First-principles data

compound; space group; system; functional; remark; result
SrRuO3; Pnma; -; DFT (LDA); -; density of states within about 0.4 eV of the Fermi level 0.832 states/eV per atom
EuBi3; P4/mmm; -0.75% biaxial strain in the (001) plane; DFT (r2SCAN); -; "density of states within about 0.4 eV of the Fermi level 0.875 states/eV per atom; largest spin moment on one atom 6.884 μB"
AgAs2CuS2; Pmn2_1; (010)-plane biaxial strain: -1%; TPSS; -; density of states within about 0.4 eV of the Fermi level 0.082 states/eV per atom
W2MoVS8; Pmm2; -1% uniaxial strain along [001]; PBE+D3(BJ); -; "density of states within about 0.4 eV of the Fermi level 0.245 states/eV per atom; energy relative to the unstrained cell 1.305 meV/atom; uniaxial stress, positive in tension -2.225 GPa"
TaW3S7Se; P3m1; +3% biaxial strain in the (0001) plane; GFN1-xTB (tight binding); -; "density of states within about 0.4 eV of the Fermi level 0.242 states/eV per atom; energy relative to the unstrained cell 20.24 meV/atom; mean in-plane stress, positive in tension 5.975 GPa"
RuCuAl2; Amm2; -3% biaxial strain in the (001) plane; DFT (PBE); -; density of states within about 0.4 eV of the Fermi level 0.332 states/eV per atom
Co4Fe3Ni5; P2/m; shear strain of +3% between the [001] and [010] directions; DFT (PBEsol); -; "density of states within about 0.4 eV of the Fermi level 0.911 states/eV per atom; spin polarisation near the Fermi level -41.93 %; largest spin moment on one atom 2.651 μB; energy relative to the unstrained cell 5.219 meV/atom; shear stress 5.275 GPa"
CuNi4GaSe8; F-43m; +1.5% biaxial strain in the (110) plane; DFT (PBEsol); -; "density of states within about 0.4 eV of the Fermi level 0.589 states/eV per atom; energy relative to the unstrained cell 3.113 meV/atom"
Nb5C6; P63/mcm; -; DFT (PBEsol); -; density of states within about 0.4 eV of the Fermi level 0.326 states/eV per atom
TaW2ReSe8; Pmm2; -; PBE+D3(BJ); -; "density of states within about 0.4 eV of the Fermi level 0.378 states/eV per atom; spin polarisation near the Fermi level 4.13 %"
ordered AuAl1.25Ga0.75; P-42m; P-42m configuration, 42% heteroatomic pairs; optB88-vdW; -; density of states within about 0.4 eV of the Fermi level 0.332 states/eV per atom
CoNiSi4; C2/m; under uniaxial strain of +3% in the [001] direction; DFT (PBE); -; "density of states within about 0.4 eV of the Fermi level 0.203 states/eV per atom; energy relative to the unstrained cell 6.543 meV/atom; uniaxial stress, positive in tension 5.454 GPa"
ordered PdTeSe0.5S0.5; P3m1; P3m1 configuration, 38% heteroatomic pairs; DFT (r2SCAN); -; density of states within about 0.4 eV of the Fermi level 0.434 states/eV per atom
ordered PtS0.5Se1.5; P2_1/m; under uniaxial strain of -0.5% in the [001] direction; GFN1-xTB (tight binding); doubtful: it relaxed to a cell whose proportions differ from the given one's by over 8%; "density of states within about 0.4 eV of the Fermi level 0.141 states/eV per atom; energy relative to the unstrained cell 0.017 meV/atom; uniaxial stress, positive in tension -0.043 GPa"
ordered Ta0.5Nb0.5N; P-6m2; -; DFT (PBE); -; "density of states within about 0.4 eV of the Fermi level 0.092 states/eV per atom; energy relative to the Imm2 order -0.428 meV/atom"
FeNiO2; C2/m; -; DFT (PBEsol); doubtful: the average over energy may be far from the value at the Fermi level itself, and can even change the other way; density of states within about 0.4 eV of the Fermi level 0.732 states/eV per atom